{"compound": "Mo6NiTe8", "space_group": "R-3", "method": "PBEsol", "ρ [g/cm3]": 8.120, "average nearest-neighbor distance [Å]": 2.651, "lattice parameter a [Å]": 10.07, "c [Å]": 11.57, "⟨d⟩ from the Te site to its 4 NNs [Å]": 2.733}
{"compound": "InGaAlN3", "space_group": "P63mc", "method": "PBEsol", "remark": "doubtful", "static ε_r": 11.1}
{"compound": "HfSnSSe₃", "space_group": "P3m1", "method": "SevenNet-l3i5+D3(BJ) (machine-learned potential)", "E_f [eV atom⁻¹]": -0.94}
{"compound": "ZrGe₂Si₃N₈", "space_group": "C2", "method": "SevenNet-0 (machine-learned potential)", "E_f [eV atom⁻¹]": -0.68}
{"compound": "ordered In₀.₂₅Sc₀.₇₅N", "space_group": "Pmm2", "method": "PBE", "harmonic mean of the directional hole effective masses [m0]": 0.415}
{"compound": "Eu2Zn5Al", "space_group": "Cmcm", "method": "PBE+U", "atomic volume [A^3/atom]": 21.8}
{"compound": "Rb₄RhAuC₄", "space_group": "P3̄m1", "method": "MACE-MPA-0 (machine-learned potential)", "Hill shear modulus [GPa]": 14.55, "aggregate Young's modulus Y (VRH) [GPa]": 38.38, "single-crystal elastic constant C11 [GPa]": 39.29, "single-crystal elastic constant C12 [GPa]": 19.86, "single-crystal elastic constant C13 [GPa]": 8.17, "single-crystal elastic constant C33 [GPa]": 234.6}
{"compound": "CuIrNiAl", "space_group": "R3m", "method": "PBE", "density of electronic states g(E) within roughly 0.2 eV on either side of the Fermi level [states/eV per atom]": 0.764}